compound  symmetry  theory  volume [Å³/atom]
Tl2MnPdF6  P4/mmm  r2SCAN+U  16